Calculated properties

With DD-PBE0, we obtain for H_i defect in amorphous In-Ga-Zn oxide, cation ratio In:Ga:Zn = 1:1:4 (remark: a learned potential made the glass; not checked against measurements; some of its traps are shallow in r2SCAN, and may ionise in a larger cell) a σ over samples of E(+1/-1), each charge state at its most stable site of 0.29 eV.
With r2SCAN+rVV10, we obtain for a Cl atom (in ClF; bonded to F, and to 2 O of the surface) of reacted ClF3 (split into ClF (on O) and 2 × F (on Zr)) on ($\bar{1}$11)-oriented monoclinic ZrO$_{2}$ after surface hydroxylation (4.5 × 10¹⁴ OH/cm² in bridging sites) (θ = 0.75 nm⁻²) (remark: other products may be lower) a bonded Cl–F distance of 1.88 Å, a shortest Cl–O bond length to the surface of 1.73 Å, a length of the longest bond from chlorine to surface oxygen of 1.78 Å and a z − z(top heavy atom of the adsorbate-free surface) of 1.0 Å.